Computed values

β-Ga₂Se₃ in #9, neutral selenium monovacancy (site 2 of 3), 30-atom supercell, Ga-rich conditions
functional: DFT-PBEsol
defect formation energy: 0.44 eV

rhombohedral Sc₄InN₅ in #166, neutral nitrogen monovacancy (site 2 of 3), vs. pure elements, 30 atoms/cell
functional: optB88-vdW
remark: doubtful: it includes the strain energy of another functional's geometry
defect formation energy: 4.64 eV

β-Ge₃N₄ in #176, neutral nitrogen monovacancy (site 1 of 2), 28-atom supercell, Ge-rich conditions
functional: DFT-PBEsol
defect formation energy: 2.54 eV

trigonal Ga₄TeSeS₂ in #156, neutral tellurium-on-sulfur antisite defect (site 1 of 2), vs. pure elements, 32 atoms/cell
functional: DFT (LDA)
remark: doubtful: it includes the strain energy of another functional's geometry
defect formation energy: 0.76 eV

triclinic In₂Al₂BAs₅ in #1, neutral arsenic-on-aluminum antisite defect (site 2 of 2), vs. pure elements, 30 atoms/cell
functional: DFT-PBE
remark: doubtful: it includes the strain energy of another functional's geometry
defect formation energy: 2.20 eV

rhombohedral Al₂PAs in #160, neutral phosphorus interstitial, 28-atom supercell under -1% (0001) biaxial strain ({111} of the parent cubic lattice), pure-element chemical potentials
functional: DFT (LDA)
remark: doubtful: it includes the strain energy of another functional's geometry
defect formation energy: 2.94 eV

trigonal W₂Mo₂SSe₇ in #156, neutral selenium-on-molybdenum antisite defect (site 2 of 2), vs. pure elements, 36 atoms/cell
functional: PET-OMat-S+D3(BJ) (machine-learned potential)
defect formation energy: 4.59 eV

monoclinic SnSi₇C₈ in #6, neutral silicon monovacancy (site 1 of 7), vs. pure elements, 32 atoms/cell
functional: PET-OMat-S (machine-learned potential)
defect formation energy: 7.03 eV

Al6PAs3Sb2 in Pmm2, neutral Sb vacancy (site 1 of 2), 24-atom cell, from the pure elements
functional: SCAN
remark: doubtful: it includes the strain energy of another functional's geometry
defect formation energy: 3.18 eV

rhombohedral Li₂MnV₃O₈ in #146, neutral lithium monovacancy (6-fold site), vs. pure elements, 28 atoms/cell
functional: DFT-PBEsol
remark: doubtful: it includes the strain energy of another functional's geometry
defect formation energy: 3.40 eV

orthorhombic WMoS₄ in #51, neutral sulfur monovacancy (next to 1 Mo and 2 W), vs. pure elements, 24 atoms/cell
functional: rev-vdW-DF2
defect formation energy: 3.37 eV

rhombohedral In₃GaN₄ in #160, neutral indium interstitial, vs. pure elements, 32 atoms/cell
functional: PBEsol+D3
remark: doubtful: it includes the strain energy of another functional's geometry
defect formation energy: 5.92 eV

trigonal PbGe₂SeTe₂ in #156, neutral germanium-on-lead antisite defect, vs. pure elements, 24 atoms/cell
functional: PET-OMAD-S (machine-learned potential)
defect formation energy: 0.54 eV

hexagonal close-packed Al, neutral vacancy, vs. pure elements, 72 atoms/cell
functional: DFT-PBEsol
remark: doubtful
defect formation energy: 0.70 eV
observed: Al (Fm-3m): vacancy formation energy = 0.67 eV (monovacancy)

cubic NaSrIn₃P₄ in #215, neutral indium interstitial, vs. pure elements, 36 atoms/cell
functional: DFT-PBE
defect formation energy: 0.92 eV

tetragonal K₂BrCl in #123, neutral chlorine-on-bromine antisite defect, vs. pure elements, 32 atoms/cell
functional: MACE-MPA-0 (machine-learned potential)
defect formation energy: -0.35 eV

rhombohedral HfTa₃C₄ in #166, neutral carbon interstitial, 32-atom supercell at +3% equibiaxial strain parallel to (111), pure elements as reservoirs
functional: DFT-PBE
remark: doubtful
defect formation energy: 3.78 eV

tetragonal ZnF₂, neutral oxygen at an interstitial site, 24-atom supercell, Zn-rich conditions
functional: DFT (r2SCAN)
remark: doubtful: it includes the strain energy of another functional's geometry
defect formation energy: 3.00 eV

tetragonal TiN in #139, neutral nitrogen monovacancy, +0.75% biaxial (001) strain, 54-atom supercell, Ti-rich conditions
functional: DFT-PBEsol
defect formation energy: -0.98 eV

ScNbB2 in Pmn21, neutral Nb vacancy, 32-atom cell, from the pure elements
functional: DFT-PBEsol
remark: doubtful: it includes the strain energy of another functional's geometry
defect formation energy: 4.68 eV

trigonal SbAlSe₃ in #156, neutral selenium monovacancy (next to 3 Sb), vs. pure elements, 35 atoms/cell
functional: PET-OMat-S+D3(BJ) (machine-learned potential)
defect formation energy: 1.37 eV

monoclinic CuSnO₂ in #6, neutral tin monovacancy (site 2 of 3), vs. pure elements, 24 atoms/cell
functional: DFT (LDA)
defect formation energy: 2.46 eV

orthorhombic TaNb₂MoAl₁₂ in #47, neutral aluminum monovacancy (site 6 of 6), vs. pure elements, 32 atoms/cell
functional: DFT (r2SCAN)
defect formation energy: 2.26 eV

SnGe2Si7 in Cm, neutral Si vacancy (site 7 of 7), 30-atom cell, from the pure elements
functional: DFT-PBEsol
remark: doubtful: it includes the strain energy of another functional's geometry
defect formation energy: 2.64 eV